DFT results

Mo5Cr3N8 (P3m1); LDA (remark: doubtful: it includes the strain energy of another functional's geometry); formation energy -1.1 eV per atom
Sr6As2PAt3 (C2/m); HSE06; formation energy -1.7 eV per atom
V3Mo5N8 (P2/m), Vac_V^{0} defect (site 1 of 2), relative to the pure elements, supercell of 32 atoms; optB88-vdW (remark: doubtful: it includes the strain energy of another functional's geometry); formation energy 1.9 eV
AgCu (P21/m); r2SCAN; formation energy 0.1 eV per atom
Zr2InAl (P4/mmm), (110) surface, 4.3-Å-thick slab; r2SCAN; surface energy 1.5 J/m²
Sn2Se3Te (Pm), 2D slab, 2 layers thick; r2SCAN+D3(BJ)-ATM+SOC (remark: doubtful); electron affinity 5.6 eV
Ga5Al3TeSe7 (P3m1), Sb_Se defect (site 4 of 7), Sb doping level: 14.3%; r2SCAN+D3(BJ); lattice constant a 3.781 Å; lattice constant c 33.30 Å; mean distance from the doped site to its 3 nearest neighbours 2.725 Å; change in volume per atom 1.521 %
Ni3Cu (P4/mmm); PBEsol; lattice constant a 2.465 Å; lattice constant c 6.977 Å
YNiAl3 (Pnma), (010) surface, 6.0-Å-thick slab; rev-vdW-DF2; density of states within about 0.2 eV of the Fermi level 0.702 states/eV per atom
FeNi2 (Cmcm), (001) surface, 3.5-Å-thick slab; MACE-MPA-0 (machine-learned potential); surface energy 2.1 J/m²
HfPd6In (P4/mmm), V_In^{0} defect, 32-atom simulation cell; SOGGA; density of states within about 0.4 eV of the Fermi level 0.682 states/eV per atom
Zr5Te4 (I4/m); HISS; density of states within about 0.4 eV of the Fermi level 0.509 states/eV per atom
Ca2NiCu (R3m); r2SCAN; density of states within about 0.2 eV of the Fermi level 0.661 states/eV per atom
AgSn2As3 (Cc), Al_Sn defect (site 2 of 2), site fraction 1/12; HSE06; computed gap between filled and empty levels 0.000 eV
VCrMnSi (F-43m), (110) surface, 6.0-Å-thick slab; PBEsol+DMFT; computed band gap 0.0 eV
In3GaP3Sb (Amm2); PET-OMat-S (machine-learned potential); volume 27 Å³ per atom
BaAu2InSn (P4/nmm); WC; computed band gap 0.0 eV
Sc4C2SbP (P-6m2), neutral Sb interstitial, 32-atom cell, from the pure elements; r2SCAN+SOC; formation energy 1.7 eV
SrV2O6 (C2/m), (010) surface, 5.4 Å film; MS0; ionization energy 6.8 eV
BaCuSn3 (I4mm), (100) surface, 9.8 Å film; r2SCAN; computed band gap 0.0 eV
Ba2SrIn (I-4), (110) surface, 10.0-Å-thick slab; HSE06; work function 2.3 eV
Y4Ni3RuGa (Cm); HSEsol; computed band gap 0.0 eV
Hg3Zn5FeSe9 (Cm), close pair; PBEsol (remark: doubtful); interaction energy of the pair (negative for attraction) 0.131 eV
FePt3 (P4/mmm); PBEsol+DMFT; largest lasting moment of a d shell in the paramagnet 2.874 μB; largest instantaneous moment of a d shell 3.022 μB